Ca2La5Si2 (space group Cmce) | r2SCAN | number of electrons in occupied 5d states per La atom: 2.3 | DOS-weighted average of E − EF over occupied La 5d states: -1.18 eV | number of electrons in occupied 4f states per La atom: 0.1 | DOS-weighted average of E − EF over occupied La 4f states: -0.99 eV | number of electrons in occupied 3p states per Si atom: 2.8 | DOS-weighted average of E − EF over occupied Si 3p states: -2.08 eV
orthorhombic MnPt2Ga2 (space group Pmmn, No. 59) | r2SCAN | number of electrons in occupied 3d states per Mn atom: 5.5 | DOS-weighted average of E − EF over occupied Mn 3d states: -3.27 eV | number of electrons in occupied 5d states per Pt atom: 9.0 | DOS-weighted average of E − EF over occupied Pt 5d states: -4.03 eV | number of electrons in occupied 4s states per Ga atom: 1.2 | DOS-weighted average of E − EF over occupied Ga 4s states: -6.99 eV
stannite Ag2ZnSnTe4 | r²SCAN+rVV10 | number of electrons in occupied 5p states per Sn atom: 2.2 | number of electrons in occupied 5s states per Te atom: 1.8 | DOS-weighted average of E − EF over occupied Te 5s states: -11.57 eV | number of electrons in occupied 5p states per Te atom: 4.6 | DOS-weighted average of E − EF over occupied Te 5p states: -2.90 eV
BaNb2Xe5F22 (space group Fmmm) | r2SCAN | number of electrons in occupied 2p states per F atom: 5.5 | occupied F 2p band centre relative to the VBM: -2.60 eV
tetragonal Mn2Ir5GaB2 (space group P4/mbm, No. 127) | r2SCAN | number of electrons in occupied 3d states per Mn atom: 5.5 | DOS-weighted average of E − EF over occupied Mn 3d states: -2.84 eV | number of electrons in occupied 5d states per Ir atom: 8.0 | DOS-weighted average of E − EF over occupied Ir 5d states: -3.39 eV | number of electrons in occupied 4s states per Ga atom: 1.1 | DOS-weighted average of E − EF over occupied Ga 4s states: -8.05 eV
Gd5Bi3 (space group P63/mcm) | r²SCAN+rVV10 | number of electrons in occupied 5d states per Gd atom: 2.2 | DOS-weighted average of E − EF over occupied Gd 5d states: -2.05 eV | number of electrons in occupied 4f states per Gd atom: 7.0 | DOS-weighted average of E − EF over occupied Gd 4f states: -5.97 eV | number of electrons in occupied 6s states per Bi atom: 1.6 | DOS-weighted average of E − EF over occupied Bi 6s states: -11.45 eV
RbCe(SO4)2·H2O (space group P21/c) | r²SCAN+U | number of electrons in occupied 4p states per Rb atom: 6.0 | occupied Rb 4p band centre relative to the VBM: -10.04 eV | number of electrons in occupied 5d states per Ce atom: 1.1 | occupied Ce 5d band centre relative to the VBM: -5.97 eV | number of electrons in occupied 4f states per Ce atom: 1.2 | occupied Ce 4f band centre relative to the VBM: -0.19 eV
cubic Tb4PdGa12 (space group Im-3m, No. 229) | r2SCAN | number of electrons in occupied 4p states per Ga atom: 2.0 | DOS-weighted average of E − EF over occupied Ga 4p states: -3.42 eV
LiUVO6 (space group P-1) | r2SCAN | number of electrons in occupied 6d states per U atom: 1.6 | occupied U 6d band centre relative to the VBM: -3.18 eV | number of electrons in occupied 5f states per U atom: 2.6 | occupied U 5f band centre relative to the VBM: -1.80 eV | number of electrons in occupied 3d states per V atom: 2.9 | occupied V 3d band centre relative to the VBM: -3.22 eV
monoclinic Rh3Pt2B2 (space group C2/m, No. 12) | r2SCAN | number of electrons in occupied 4d states per Rh atom: 8.2 | DOS-weighted average of E − EF over occupied Rh 4d states: -2.97 eV | number of electrons in occupied 5d states per Pt atom: 8.9 | DOS-weighted average of E − EF over occupied Pt 5d states: -3.57 eV | number of electrons in occupied 2p states per B atom: 2.4 | DOS-weighted average of E − EF over occupied B 2p states: -5.22 eV
rhombohedral PdCu (space group R-3m, No. 166) | r2SCAN | number of electrons in occupied 4d states per Pd atom: 9.4 | DOS-weighted average of E − EF over occupied Pd 4d states: -2.80 eV | number of electrons in occupied 3d states per Cu atom: 9.8 | DOS-weighted average of E − EF over occupied Cu 3d states: -2.21 eV
hexagonal Bi3(TeO6)(BO3) (space group P6_3, No. 173) | r2SCAN | number of electrons in occupied 5s states per Te atom: 0.7 | occupied Te 5s band centre relative to the VBM: -9.65 eV | number of electrons in occupied 5p states per Te atom: 1.2 | occupied Te 5p band centre relative to the VBM: -5.47 eV | number of electrons in occupied 2p states per O atom: 5.0 | occupied O 2p band centre relative to the VBM: -2.82 eV
orthorhombic LaYInSn (space group Amm2, No. 38) | r2SCAN | number of electrons in occupied 5p states per Sn atom: 3.0 | DOS-weighted average of E − EF over occupied Sn 5p states: -2.16 eV
SrMnO2Br (space group Cmcm) | r²SCAN+U | number of electrons in occupied 3d states per Mn atom: 4.9 | occupied Mn 3d band centre relative to the VBM: -2.70 eV | number of electrons in occupied 2p states per O atom: 5.1 | occupied O 2p band centre relative to the VBM: -1.98 eV | number of electrons in occupied 4p states per Br atom: 5.7 | occupied Br 4p band centre relative to the VBM: -1.20 eV
CaRh5P2 (space group Immm) | r2SCAN | number of electrons in occupied 4d states per Rh atom: 8.3 | DOS-weighted average of E − EF over occupied Rh 4d states: -2.66 eV | number of electrons in occupied 3p states per P atom: 3.4 | DOS-weighted average of E − EF over occupied P 3p states: -5.33 eV
BaY4Al5 (space group P4/mmm) | r2SCAN | number of electrons in occupied 5p states per Ba atom: 5.9 | DOS-weighted average of E − EF over occupied Ba 5p states: -13.98 eV | number of electrons in occupied 4d states per Y atom: 2.2 | DOS-weighted average of E − EF over occupied Y 4d states: -2.10 eV | number of electrons in occupied 3p states per Al atom: 2.3 | DOS-weighted average of E − EF over occupied Al 3p states: -2.02 eV
orthorhombic RbF·2H2O (space group Pmc2_1, No. 26) | r²SCAN+rVV10 | number of electrons in occupied 2p states per F atom: 5.7 | occupied F 2p band centre relative to the VBM: -1.49 eV
tetragonal YPuO2Te (space group I4mm, No. 107) | r2SCAN | number of electrons in occupied 2p states per O atom: 4.8 | occupied O 2p band centre relative to the VBM: -4.97 eV | number of electrons in occupied 5s states per Te atom: 1.6 | occupied Te 5s band centre relative to the VBM: -11.32 eV | number of electrons in occupied 5p states per Te atom: 4.6 | occupied Te 5p band centre relative to the VBM: -2.79 eV
orthorhombic BaCu2SiS4 (space group I222, No. 23) | r2SCAN | number of electrons in occupied 5p states per Ba atom: 6.0 | occupied Ba 5p band centre relative to the VBM: -13.43 eV | number of electrons in occupied 3d states per Cu atom: 9.8 | occupied Cu 3d band centre relative to the VBM: -2.12 eV | number of electrons in occupied 3p states per Si atom: 2.2 | number of electrons in occupied 3p states per S atom: 4.9
Ta2TeSe3 (space group P-6m2) | r²SCAN+rVV10 | number of electrons in occupied 5d states per Ta atom: 3.9 | DOS-weighted average of E − EF over occupied Ta 5d states: -2.84 eV | number of electrons in occupied 5s states per Te atom: 1.8 | DOS-weighted average of E − EF over occupied Te 5s states: -11.05 eV | number of electrons in occupied 5p states per Te atom: 4.1 | DOS-weighted average of E − EF over occupied Te 5p states: -2.84 eV
Gd4RhCd (space group F-43m) | r2SCAN | number of electrons in occupied 5d states per Gd atom: 2.2 | DOS-weighted average of E − EF over occupied Gd 5d states: -1.51 eV | number of electrons in occupied 4f states per Gd atom: 7.0 | DOS-weighted average of E − EF over occupied Gd 4f states: -5.45 eV | number of electrons in occupied 4d states per Rh atom: 8.4 | DOS-weighted average of E − EF over occupied Rh 4d states: -2.70 eV
triclinic CoFe(PO4)2 (space group P1, No. 1) | r²SCAN+U | number of electrons in occupied 2p states per O atom: 5.1 | occupied O 2p band centre relative to the VBM: -2.96 eV
Pd2GeSi (space group Pmn21) | r2SCAN | number of electrons in occupied 3p states per Si atom: 2.6 | DOS-weighted average of E − EF over occupied Si 3p states: -4.33 eV
hexagonal Co3Si (space group P6_3/mmc, No. 194) | r2SCAN | number of electrons in occupied 3d states per Co atom: 7.9 | DOS-weighted average of E − EF over occupied Co 3d states: -2.59 eV | number of electrons in occupied 3p states per Si atom: 3.1 | DOS-weighted average of E − EF over occupied Si 3p states: -5.11 eV
orthorhombic Cs2MgTiS4 (space group Fddd, No. 70) | r²SCAN+rVV10 | number of electrons in occupied 5p states per Cs atom: 6.0 | occupied Cs 5p band centre relative to the VBM: -7.53 eV | number of electrons in occupied 3d states per Ti atom: 2.7 | number of electrons in occupied 3p states per S atom: 5.0 | occupied S 3p band centre relative to the VBM: -1.45 eV
tetragonal BiHfNbO6 (space group P4_2nm, No. 102) | r2SCAN | number of electrons in occupied 4d states per Nb atom: 2.5 | occupied Nb 4d band centre relative to the VBM: -4.46 eV | number of electrons in occupied 2p states per O atom: 4.9 | occupied O 2p band centre relative to the VBM: -3.15 eV
orthorhombic BaNi5Sb3 (space group Cmcm, No. 63) | r2SCAN | number of electrons in occupied 5p states per Ba atom: 6.0 | DOS-weighted average of E − EF over occupied Ba 5p states: -13.62 eV | number of electrons in occupied 3d states per Ni atom: 9.0 | DOS-weighted average of E − EF over occupied Ni 3d states: -1.79 eV | number of electrons in occupied 5s states per Sb atom: 1.6 | DOS-weighted average of E − EF over occupied Sb 5s states: -10.24 eV
V2Ga3Al4 (space group C2/m) | r2SCAN | number of electrons in occupied 3d states per V atom: 4.1 | DOS-weighted average of E − EF over occupied V 3d states: -1.55 eV | number of electrons in occupied 4s states per Ga atom: 1.1 | DOS-weighted average of E − EF over occupied Ga 4s states: -6.69 eV | number of electrons in occupied 4p states per Ga atom: 2.2 | DOS-weighted average of E − EF over occupied Ga 4p states: -4.35 eV
Mg3In8 (space group C2/m) | r2SCAN | number of electrons in occupied 5s states per In atom: 1.3 | DOS-weighted average of E − EF over occupied In 5s states: -4.93 eV | number of electrons in occupied 5p states per In atom: 2.1 | DOS-weighted average of E − EF over occupied In 5p states: -3.42 eV
hexagonal BaCu2In3 (space group P6/mmm, No. 191) | r2SCAN | number of electrons in occupied 5p states per In atom: 2.6 | DOS-weighted average of E − EF over occupied In 5p states: -2.78 eV
orthorhombic CePtGa (space group Pnma, No. 62) | r2SCAN | number of electrons in occupied 4s states per Ga atom: 1.2 | DOS-weighted average of E − EF over occupied Ga 4s states: -6.47 eV | number of electrons in occupied 4p states per Ga atom: 2.0 | DOS-weighted average of E − EF over occupied Ga 4p states: -2.66 eV
monoclinic InGeS3 (space group C2/m, No. 12) | r²SCAN+rVV10 | number of electrons in occupied 5s states per In atom: 1.1 | occupied In 5s band centre relative to the VBM: -5.29 eV | number of electrons in occupied 5p states per In atom: 1.6 | number of electrons in occupied 4s states per Ge atom: 1.2 | occupied Ge 4s band centre relative to the VBM: -10.56 eV | number of electrons in occupied 4p states per Ge atom: 2.2